Calculations on Ca3B7C13 (Pmm2) (element: B, hole: whole) with r²SCAN, with a whole hole yield a first inflection point of the B K-edge with a full core hole of 187.5 eV, a B K-edge first-peak energy with a full core hole of 188.0 eV, a σ_abs at the first B K-edge XAS peak (FCH) of 1.972 Mb and a position of the most intense feature in the boron K-edge spectrum calculated with a full 1s hole of 195.7 eV.